Computed values

## Si0.5Ge0.5(100)-(2×1) slab with every dimer atom bonded to a single F, etch step (*Ge)2(*GeF)SiF + HF(g) → (*Ge)2SiF2 + *GeHF (HF breaking the Si-Ge dimer bond), at a site where one Si atom starts bonded to F at 1.59, Ge at 2.38, Ge at 2.39, Ge at 2.46 Å, 1.22 nm² cell
ωB97M-V//r²SCAN+rVV10 results
remark: r2SCAN+rVV10 missed its lab check on barriers; one random arrangement of the alloy
activation barrier (from the adsorbed state): 1.41 eV
transition-state energy (relative to the separated reactants): 0.98 eV
reverse barrier: 2.79 eV

## initially clean, siloxane-terminated α-quartz SiO2(0001) surface after adsorption of 7.0 HCl molecules per nm², 1.44 nm² cell
r²SCAN+rVV10 results
remark: a rebuilt layer, which a real surface needn't reach; from a provisional projection
mean ICOHP of the intact back bonds to Si before the modification (surface O bonded to 1 H of the added atoms): -9.01 eV
mean ICOHP of the intact back bonds to Si after the modification (surface O bonded to 1 H of the added atoms): -9.19 eV

## tin at the coincidence-lattice interface between Cu(111) and the Al-terminated (0001) face of wurtzite-structure AlN, one solute atom per 0.72 nm², matched at 13:9 surface cells, rotated by 13.9°, AlN strained by -2.2% and -2.2%
RPBE results
remark: not checked against measurements; an idealized interface, with no sites tried inside the AlN
segregation energy from a substitutional site in bulk Cu (negative if bound) (most stable site): -0.36 eV

## tetragonal Sc2RuIn (space group P4/mmm)
GGA-PBEsol results
remark: not checked against measurements
squared Drude plasma energy (along a): 14.1 eV²
squared Drude plasma energy (along c): 27.2 eV²